DFT results

1. Nb5Ti5Si6 [Cm, No. 8], neutral V_Nb center (next to 6 Nb, 5 Si and 4 Ti), 48-atom cell, μi = μi(pure element): DFT-r2SCAN ΔEf 3.1 eV
2. AlCa2GeAs [P21/m, No. 11], (010) surface plane, 16.9-Å-thick slab: r2SCAN+rVV10 surface energy γ 1.0 J/m^2
3. Mg3IrAu2 [P4/mmm]: PET-OMAD-S (machine-learned potential) ΔEf -0.5 eV per atom
4. CaGe2O5 [Pbam], Cd substituting for Ca, 1 in 4: DD-r2SCANH calculated maximum gap around the Fermi energy 5.963 eV, calculated E_gap (HOMO-LUMO) 5.963 eV
5. RuCo3NiAg3 [P1]: DFT-PBEsol ρ_calc 10.38 g/cm^3, mean nearest-neighbor separation 2.473 Å, cell parameter a 4.843 Å, unit cell dimension b 5.232 Å, cell length c 8.958 Å, average distance d_avg from Co to the 12 nearest atoms 2.565 Å
6. SnTa2O6 [C2/m, No. 12]: MACE-MPA-0 (machine-learned potential) (remark: without LO-TO splitting) highest optical phonon frequency at Γ 792 cm⁻¹
7. TlAsSe3 [P21, No. 4], (100) surface plane, 14.3-Å-thick slab: DFT-PBEsol mean nearest-neighbor separation 2.525 Å, extent of the slab's atomic coordinates along the surface normal 13.23 Å, minimum interatomic distance 2.326 Å
8. BaPtO3 [P63mc]: DFT-r2SCAN ΔEf -1.7 eV per atom
9. Sb3Te2 [R-3m, No. 166], P_Te center, 1 in every 26 substituted: DFT-r2SCAN substitutional energy 1.1 eV
10. Ga6Mg2Ba [Immm, No. 71], (100) surface plane, 8.6-Å-thick slab: DFT-HSE06 (remark: doubtful) DOS within ~0.2 eV of EF 0.286 states/eV per atom
11. Ga2InZr2 [P4/mbm, No. 127], Si_Ga center, with 12.5% silicon: DFT-PBEsol DOS within ~0.4 eV of EF 0.550 states/eV per atom
12. Mg6S5Se [C2/m, No. 12], P_S center (site 2 of 3), 1 in every 20 substituted: BEEF-vdW total spin moment ms of the cell 0.998 μ_B, largest local spin magnetic moment μ_spin 0.261 μ_B